Simulation summary

| Formula | Symmetry | Case | Functional | Theoretical band gap [eV] |
|---|---|---|---|---|
| monoclinic Mo2S7SeW2 | Pm | two-dimensional (2D) nanosheet, 1 layer | r2SCAN | 1.9 |